ordered Hf0.6Ti0.4N [I4/mmm], (001) slab, slab thickness = 11.0 Å by r²SCAN+SOC => electronic density of states near the Fermi level (within about 0.2 eV) 0.430 states/eV per atom
CaNiIn4 [Cmcm], (110) surface, 4.2 Å film by HSE06 hybrid DFT (remark: doubtful) => electronic density of states near the Fermi level (within about 0.2 eV) 0.547 states/eV per atom
SrLaAu3 [Cmcm], (010) surface, 14.3 Å film by HSE06 hybrid DFT => electronic density of states near the Fermi level (within about 0.2 eV) 0.509 states/eV per atom
Ga3NiSi2Y3 [P-62m] by HSEsol => electronic density of states near the Fermi level (within about 0.2 eV) 0.382 states/eV per atom
La4Pt4Sr [I4/m] by r2SCAN meta-GGA => electronic density of states near the Fermi level (within about 0.2 eV) 0.621 states/eV per atom
Ag7Au4Sb [C2/m], (100) slab, slab thickness = 13.0 Å by DFT (PBEsol) => electronic density of states near the Fermi level (within about 0.2 eV) 0.275 states/eV per atom
Cu2P [P4/nmm], (101) slab, slab thickness = 12.2 Å by r2SCAN meta-GGA => electronic density of states near the Fermi level (within about 0.2 eV) 0.299 states/eV per atom
MgPSn, (100)-oriented slab, roughly 9 angstroms thick, using the ordered phase's crystallographic axes by rVV10 (remark: doubtful) => electronic density of states near the Fermi level (within about 0.2 eV) 0.310 states/eV per atom